Simulation summary

Within r²SCAN, Ir5BeGa4 in #123 is found to have a states at Fermi level with spin-orbit coupling of 0.14 per eV per atom.
Within r²SCAN, ZrTcSb in I4/mmm is found to have a states at Fermi level with spin-orbit coupling of 0.69 per eV per atom.